DFT results

Task: estimate the DFT (PBEsol) result for a (100) slab of Lu₂Pd₂In (about 8 Å thick, orientation given in the ordered crystal's axes, with scandium in place of the outermost lutetium).
Answer: vacuum work function 3.40 eV

Q: What does DFT (PBEsol) give for the (1 0 0) surface plane of ordered Hf₀.₅Zr₀.₅O₂ (Pmmn, orthorhombic) (5.4-Å-thick slab)?
A: The computed band-gap energy is 2.54 eV.

Task: estimate the DFT (PBE) result for a bismuth substitutional on chromium (BiCr) in BaCrO₂ (P4/mmm, tetragonal) (substitution level 1/8) (remark: doubtful: the moment doesn't fit the electron count, so bands are partly filled on this k-mesh).
Answer: total spin moment ms of the cell 2.706 μB and max. atomic spin moment ms 3.226 μB

Q: What does PBE+D3(BJ) give for PbZnSeTe (R3m, rhombohedral)?
A: The CBM effective mass is 0.28 m₀.

Q: What does DFT-LDA give for the (112̄0) surface plane of ordered W₀.₅Mo₀.₅N (P3m1, trigonal) (4.2-Å-thick slab)?
A: The vacuum work function is 4.41 eV.

Task: estimate the DFT (PBEsol) result for a neutral nitrogen vacancy defect (VN) (site 4 of 4) in In₅AlN₆ (R3, rhombohedral) (24-site supercell).
Answer: average outward movement of the atoms coordinating the defect site -0.112 Å and maximum atomic displacement in the host lattice 0.122 Å

Task: estimate the PET-OMAD-S (machine-learned potential) result for the (110) surface of zinc-blende GaBi (F-43m) (13.4 Å film).
Answer: surface energy 0.35 J m-2

Q: What does r2SCAN meta-GGA give for EuSn3 (P4/mmm)?
A: The near-Fermi-level density of states (DOS, window half-width ≈ 0.4 eV) is 0.652 states/eV per atom and the max. atomic spin moment ms is 6.806 μB.

Q: What does r2SCAN meta-GGA give for Pb substituting for Ga in a sheet of GaSe (under +2% of biaxial strain in its plane, 1 in 18)?
A: The max. atomic spin moment ms is 0.141 μB.

Q: What does TPSS give for the (0 0 1) surface plane of elemental silicon (C2/m, monoclinic) (H-passivated thin film, t = 20.4 Å)?
A: The electron affinity χ is 4.05 eV.

Q: What does r2SCAN meta-GGA give for a mercury substitutional on gold (HgAu) in Li₂AuCd (Fm3̄m, cubic) (doped with 12.5% mercury) (remark: doubtful)?
A: The avg. dopant–NN distance (8 neighbors) is 2.780 Å.

Task: estimate the r2SCAN meta-GGA result for the (110) surface of IrRhAl2 (P4/mmm) (8.4 Å film).
Answer: vacuum work function 5.02 eV